First-principles data

compound; symmetry; functional; lowest Γ-point phonon frequency excluding acoustic modes (imaginary reported as negative) [cm^-1]
rhombohedral AsCdGaSe; R3m, No. 160; PET-OMat-S (machine-learned potential); 42.85